{"formula": "cubic MgZrF6", "case": "gap: HSE06, wavelength: 589, thickness: 500", "xc": "an independent-particle absorption spectrum (r2SCAN, shifted to HSE06's gap)", "calculated optical absorption edge minus bandgap [eV]": 0.03, "index of refraction at 589 nm": 1.41, "double refraction for 589 nm light": 0.000}
{"formula": "Li12Fe4SbO3(HPO4)3(PO4)4(OH)", "sg": "P1", "case": "gap: own, wavelength: 589, thickness: 500", "xc": "r2SCAN+U", "calculated optical absorption edge minus bandgap [eV]": 0.08, "calculated EP at the smallest direct gap [eV]": 0.00, "index of refraction at 589 nm": 1.77, "double refraction for 589 nm light": 0.108}